DFT results

Compound; Space group; System; Theory; Remark; net spin magnetisation per cell [μB]; Largest atomic spin magnetic moment [μB]
Ag3Br6Rb; P1; neutral missing Br atom (V_Br) (site 1 of 6), simulation box of 30 atoms; SOGGA11; doubtful: the moment doesn't fit the electron count, so bands are partly filled on this k-mesh; 0.690; 0.103
CsHgNaS2; C2/m; neutral H in an interstitial position (H_i), simulation box of 30 atoms; PBEsol; -; 1; 0.236